Simulation summary

Q: What does B3LYP give for monoclinic ordered HfSe₁.₇₅Te₀.₂₅ (space group No. 6) (+3% biaxial strain in the (001) plane)?
A: The theoretical direct band gap is 1.241 eV.

Q: What does DFT (PBE) give for orthorhombic Mn₂SeSO₈ (space group No. 38) (+1% biaxial strain in the (001) plane) (remark: doubtful)?
A: The electron effective mass m* is 1.37 m₀.

Q: What does DFT (PBEsol) give for cubic titanium monosilicide (space group No. 225)?
A: The crystal density is 3.944 g cm⁻³, the average nearest-neighbour interatomic distance is 2.519 Å, the a is 5.039 Å and the Si-site bond length averaged over the 6 nearest neighbours is 2.519 Å.
Experimentally, TiSi (Pnma) has a density of 4.21 g/cm³ (X-ray).

Q: What does DFT (PBEsol) give for orthorhombic ordered Si₁.₅Ge₀.₅C (space group No. 36) (at 16 GPa)?
A: The theoretical band gap Eg is 0.00 eV.